DFT results

Ba$_{2}$Nb$_{5}$O$_{9}$ [P4/mmm]
functional: DFT-r2SCAN
ΔH$_{f}$: -2.8 eV/atom

Li$_{4}$ZnO$_{3}$ [I-4m2]
functional: r2SCAN+rVV10
calculated density: 3.29 g/cm3
ΔE vs. competing phases: 46 meV per atom
cohesive energy per atom: 3.98 eV/atom

Na2Zn(CO3)2 [R-3]
functional: DFT-r2SCAN
κ$_{L}$ anisotropy (max/min) at room temperature from the r²SCAN phonon BTE: 1.14
minimum over directions of the lattice thermal conductivity κ$_{l}$ at room temperature from r2SCAN Boltzmann transport: 2.40 W/m·K
mean relative phonon linewidth at room temperature (BTE, r2SCAN): 4.5 %
LTC in the direction of easiest heat flow at room temperature from the phonon Boltzmann equation at the r2SCAN level: 2.72 W/m·K
r2SCAN BTE mean free path Λ$_{50}$ at 50% thermal conductivity accumulation at room temperature: 7.8 nm
κ$_{L}$ (avg., isotopically pure, 300 K, r2SCAN-BTE): 2.63 W/m·K

SrSn3 [R3m]
functional: DFT-r2SCAN
ΔH$_{f}$: -0.4 eV/atom

CaZn [Pm-3m]
functional: DFT-PBEsol
minimum eigenvalue of the electron-phonon resistivity tensor ρ$_{e}$-ph at room temperature: 14.85 uOhm cm
maximum-to-minimum directional resistivity ratio: 1.00
phonon-limited electrical resistivity at 77 K from the Ziman formula: 3.00 uOhm cm
temperature coefficient of the phonon-limited resistivity at room temperature: 0.35 % per K
Drude transport lifetime τ$_{tr}$ at room temperature: 9.4 fs
Drude plasma frequency ω$_{p}$ from PBEsol: 5.93 eV

rock-salt zirconium monohydride [Fm-3m]
functional: DFT-r2SCAN
ΔH$_{f}$: -0.4 eV/atom

Sr2GaGeP [P21/m]
functional: r2SCAN, of the electrons alone, at long wavelengths
optical birefringence: 1.301
optical refractive index: 3.664

TbPd2AsP [I4mm]
functional: a learned potential, Reuss's bound at 300 K, on a structure that the potential relaxed and DFT didn't
Reuss-averaged bulk modulus B$_{R}$ at room temperature (ML potential): 123.2 GPa